{"compound": "InGaAl2P3Sb", "space_group": "Cm, #8", "method": "DFT (PBEsol)", "remark": "doubtful", "average high-frequency dielectric constant": 10.90, "direction-averaged n(0)": 3.302}